DFT results

When gaseous Rh(NMe2) (name: (dimethylamido)rhodium) is calculated with ωB97M-V//ωB97X-D3(BJ) (remark: not checked against measurements), the first vertical ionization energy is 6.82 eV. We ran B2GP-PLYP-D3(BJ)//ωB97X-D3(BJ) on gaseous BrF5 (name: bromine pentafluoride) (remark: not checked against measurements) and found that its first vertical ionization energy is 13.65 eV, its adiabatic ionization energy is 13.08 eV, its EA_v is 1.41 eV and its EA_adiab is 3.72 eV. We ran PBE0-D3(BJ)//ωB97X-D3(BJ) on gaseous RhCp(CO)(PF3) (name: carbonyl(cyclopentadienyl)(trifluorophosphine)rhodium) (remark: not checked against measurements) and found that its first vertical ionization energy is 7.72 eV, its adiabatic ionization energy is 7.35 eV, its EA_adiab is 0.76 eV and its VDE of the anion is 1.62 eV. When gaseous Ti(OEt)3 (name: triethoxotitanium) is calculated with ωB97M-V//ωB97X-D3(BJ) (remark: not checked against measurements), the first vertical ionization energy is 6.92 eV, the adiabatic ionization energy is 6.59 eV, the EA_adiab is 0.12 eV and the VDE of the anion is 0.22 eV. We ran r²SCAN-D4//ωB97X-D3(BJ) on gaseous NbH4 (name: niobium tetrahydride) (remark: not checked against measurements) and found that its first vertical ionization energy is 8.37 eV, its AIE (cation rearranges) is 7.77 eV, its EA_v is 1.59 eV, its EA_adiab is 1.80 eV and its VDE of the anion is 1.89 eV. When gaseous SiHBrI2 (name: bromodiiodosilane) is calculated with ωB97M-V//ωB97X-D3(BJ), the first vertical ionization energy is 9.68 eV. We ran r²SCAN-D4//ωB97X-D3(BJ) on gaseous N2F4 (name: tetrafluorohydrazine) (remark: this method's mean absolute error is over its lab check's limit) and found that its first vertical ionization energy is 12.08 eV. When gaseous Fe(CO)3(NH3) (name: amminetricarbonyliron) is calculated with ωB97M-V//ωB97X-D3(BJ) (remark: not checked against measurements), the first vertical ionization energy is 6.86 eV and the EA_v is 0.08 eV.